Simulation summary

AgInTe3Zn (No. 20) (carriers: holes) was studied in HSE06, where its hole mass in HSE06, in the lightest direction equals 0.40 mₑ, its hole mass in HSE06, in the heaviest direction equals 0.52 mₑ, its assured density-of-states mass of the holes in HSE06 equals 0.46 mₑ, its complexity factor of the holes in HSE06 equals 1.0, its assured complexity factor of the holes in HSE06 equals 1.0 and its least vertical distance from the holes' band to the next, near its edge, in HSE06 equals 0.03 eV.
Within HSE06, AgInMg2S4 (No. 31) (carriers: holes) is found to have a hole mass in HSE06, in the lightest direction of 0.70 mₑ, a hole mass in HSE06, in the heaviest direction of 5.83 mₑ, an assured density-of-states mass of the holes in HSE06 of 2.16 mₑ, a complexity factor of the holes in HSE06 of 1.6, an assured complexity factor of the holes in HSE06 of 1.6 and a least vertical distance from the holes' band to the next, near its edge, in HSE06 of 0.05 eV.
CuCdAlS3 (C2221) (carriers: holes) was studied in HSE06, where its hole mass in HSE06, in the lightest direction equals 1.84 mₑ, its hole mass in HSE06, in the heaviest direction equals 2.14 mₑ, its assured density-of-states mass of the holes in HSE06 equals 2.76 mₑ, its complexity factor of the holes in HSE06 equals 3.3, its assured complexity factor of the holes in HSE06 equals 1.8 and its least vertical distance from the holes' band to the next, near its edge, in HSE06 equals 0.03 eV.